First-principles data

Compound, Symmetry, System, Method, Electron effective mass [m_e]
MgCd₅ZnTe₇, R3m, "+2% uniaxial strain along [11-20], other dimensions held", PBEsol, 0.07
litharge (PbO), -, -, SG4, 0.31